CsRbAt2O6 (space group Pm)
functional: r²SCAN
computed band gap: 2.27 eV

Cs2Li2NpS4 (space group C2/m)
functional: HSE
computed band gap: 2.70 eV

dolomite-type SrMg(CO3)2
functional: HSE
computed band gap: 7.06 eV

RbSO2Br (space group Pmmn)
functional: HSE
computed band gap: 2.71 eV